1. P21/c Hf0.5Zr0.5O2 with 3.12% of the cations replaced by Si and 3.12% by Ce, σ = 0, single SQS configuration, Hf15Zr15SiCeO64: r2SCAN+rVV10 Bader charge of Si (average) 3.28 e, Bader charge of Hf (average) 2.72 e, Bader charge of Zr (average) 2.68 e, Bader charge of Ce (average) 2.41 e, Bader charge of O (average) -1.36 e